Simulation summary

formula  system  method  length of the shortest adsorbate-to-surface C-Co bond [Å]  largest change in d(C–F) from the free to the adsorbed molecule [Å]
CF adsorption complex on clean Co(0001)  molecular adsorption, coverage 1.19 nm⁻²  r²SCAN+rVV10  1.87  0.041